Calculated properties

Calculations on hexagonal Tm(0001)/cubic ZrO₂(111) with r²SCAN+rVV10 (remark: this method failed a lab check: work of separation) yield a work of separation of 2.33 J/m2.

Calculations on the ZrSi₂/AlGaAs₂(110) metal-semiconductor junction with r²SCAN with HSE06 band edges (remark: this method failed a lab check: a barrier's change between two contacts on one III–V crystal; this method failed a lab check: a barrier's change between two nitrides or other such compounds on Si or Ge) yield a Schottky barrier Φ_n of 0.81 eV and a Schottky barrier Φ_p of 0.93 eV.